According to r2SCAN ΔSCF, a Zn atom (neighbours O at 1.91, 1.93, 1.93 and 2.04 Å; nearest metal In at 2.76 Å) in amorphous In-Zn oxide (In:Zn = 5:1) (defect-free, quenched sample 4) (remark: not checked against measurements; a learned potential made the glass) has a zinc 2p core-level binding energy minus its mean value in the film without defects of -0.01 eV.